Simulation summary

| crystal | space group | case | method | remark | result |
|---|---|---|---|---|---|
| silicon (100)-(2×1) surface with one OH group and one hydrogen atom per dimer and the groups lined up on one side of the row | - | band of the symmetric C-H stretch of CH2 bonded to C and N (the higher in wavenumber of 2 such; one mode per cell) at the reacting site after the step O-H* + Hf(NEtMe)4 → O-Hf(NEtMe)3* + HNEtMe, 1.2 nm² surface cell | DFT (PBEsol) | the product may have lower forms | harmonic frequency ω 2883 1/cm |
| reaction CCHCHCHCC* + O* → CCHCCHCC* + OH* on the Ru(10-15) surface | - | - | rev-vdW-DF2 | not checked against measurements | ΔrE for separately adsorbed species 0.92 eV |
| F sitting interstitially at the (113) twin boundary in TiSi2 (C54 structure) | - | solute coverage of one atom per 0.72 nm², a < b < c setting | DFT (PBEsol) | not checked against measurements; the fracture surfaces are metastable | effect of solute on work of separation, per solute atom, Rice-Wang (positive = cohesion-enhancing, negative = embrittling), ground-state solute site on either fracture surface -3.27 eV |
| amorphous 5:1:3 indium-gallium-zinc oxide | - | O atom (bonded to 2 In and 1 Ga; 3.46 Å from the defect) at an O vacancy holding one H (charge +1; as H on metal; the missing O was bonded to 2 In, 1 Ga and 1 Zn; nearest metals In at 2.0 Å, In at 2.2 Å, Zn at 2.5 Å, Ga at 2.8 Å and Zn at 3.6 Å) | LAK on r2SCAN geometries | such values missed their lab check; a learned potential made the glass; the structure isn't a minimum in HSE06 | ¹⁷O quadrupole coupling C_Q (eQV_zz/h) 4.89 MHz |
| Σ65 (11 3 0)[001] symmetric tilt grain boundary in bcc Ta | - | - | DFT (PBEsol) | not checked against measurements | W_sep 4.15 J m-2 |
| orthorhombic NiSi | Pnma | random substitution of nickel by platinum, 6% of Ni sites, equivalent to 3.1 per 100 total lattice sites, no thermal vibrations, isotropic average | PBEsol + Kubo-Greenwood | not checked against measurements; the extrapolation to zero broadening is over 20% unsure | electrical resistivity in the T → 0 limit 6.9 μΩ cm; residual electrical resistivity normalized by defect concentration 2.2 μΩ cm per % of sites |
| reaction AlH3(N(CH3)3)* → AlH3* + N(CH3)3* on Al/Ni-terminated NiAl(110) precovered with 8.5 CO per nm² | - | supercell area of 0.94 nm² | rev-vdW-DF2 | this method missed its lab check on clean surfaces' barriers; only an estimate, as no saddle converged; the clean surface's value is doubtful | coverage-induced shift of the transition-state energy from its clean-surface value, both relative to the gas phase 1.57 eV |
| N on O's site in amorphous InGaZnO4 (cooled at 3 K/ps) | - | at an O site originally bonded to Ga at 1.84 Å, In at 2.06 Å, In at 2.12 Å | HSE06 (relaxed in HSE06) | a learned potential made the glass; not checked against measurements, and a related check on crystals missed; one site in one model | effective two-electron correlation energy (U_eff) 0.24 eV |